Within DFT-PBE, Rb2PtP2 (space group Cmcm) is found to have a calculated direct band gap of 0.84 eV.
Y₃Mn₅Fe (space group Imma) was studied in DFT (r2SCAN), where its E_form equals -0.01 eV atom⁻¹.
Within G₀W₀@r²SCAN, BaSc₂O₄ (space group C2/c) is found to have a calculated difference between the direct and fundamental G0W0 band gaps without excitonic effects of 0.00 eV.
Within DFT (r2SCAN), Mn3Fe3Al2C (space group R3m) is found to have a volume per atom of 11.9 A^3/atom.
Hg₂MnUO₆ (space group P2₁/c) was studied in r²SCAN+U (remark: the magnetic order is undecided), where its highest magnetic moment on any atom equals 4.17 Bohr magnetons, its net magnetization equals 0.44 T and its energy gain of the FM state over the most stable alternative spin configuration equals 1 meV per magnetic atom.
Within DFT-PBE, Re₂Os₅B₄ (space group R3m) is found to have a volume per atom of 11.6 A^3/atom.
In the lab, MgSiO2(OH)2 (phase H, Pnnm) shows a density of 3.47 g/cm³. MgSiO2(OH)2 (space group Pm) was studied in DFT (r2SCAN), where its ρ_calc equals 3.40 g cm⁻³, its decomposition energy (negative if stable) equals 137 meV/atom and its crystal binding energy relative to isolated atoms equals 5.00 eV atom⁻¹.
Within DFT (r2SCAN), Li3Gd2NiSn2 (space group Pn-3m) is found to have a magnetic moment of 0.00 Bohr magnetons per atom.
Within DFT-PBE, Na2CdZnSb2 (space group Pmn21) is found to have a magnetic moment of 0.00 Bohr magnetons per atom.
Within DFT (r2SCAN), namansilite (NaMnSi₂O₆) is found to have an E_form of -2.67 eV atom⁻¹.
Within the learned potential PET-MAD, at its own relaxed structure and not DFT's, HfNbI₈ (space group P1) is found to have a volume V after geometry optimisation with a machine-learned force field of 39.45 A^3/atom, a MLFF-predicted E_form after MLFF relaxation of -0.780 eV atom⁻¹ and a machine-learned force field energy above the hull of competing phases at MLFF-optimised geometries of 39 meV/atom.
NbOsSi (space group P-62m) (no spin) was studied in DFT-PBE, where its calculated band gap equals 0.00 eV.
PbBiO2Br (space group Cmcm) was studied in DFT (r2SCAN), where its electronic dielectric permittivity εel (r2SCAN meta-GGA) equals 5.69.
Within DFT (r2SCAN), EuNiP (space group P6₃/mmc) is found to have a magnetic moment of 2.20 Bohr magnetons per atom.
K2O2 (space group Cmce) was studied in PBEsol, fully quasi-harmonic, where its average linear CTE at room temperature from full quasi-harmonic PBEsol calculations equals 35.7 ppm/K.
Within PBE with spin-orbit coupling, by independent particles and with the shift to HSE06's gap, at long wavelengths, Mg₃Be₂Te₅ (space group Cmc2₁) (gap: HSE06, wavelength: 589, thickness: 500) is found to have a long-wavelength refractive index (IPA + SOC) of 2.48 and a zero-frequency IPA birefringence including spin–orbit interaction of 0.016.